{"formula": "PbSnCO", "sg": "P3m1, No. 156", "xc": "rev-vdW-DF2", "lowest optical phonon at the zone centre (negative if imaginary) [cm⁻¹]": 44.24}